Computed values

Within PBE0, Sc2TiSiO7 (#8) (remark: doubtful: it includes the strain energy of another functional's geometry) is found to have an excess enthalpy over a mechanical mixture of C2/m Sc2Si2O7 and C2/m Sc2Ti2O7 of 10.26 meV/atom.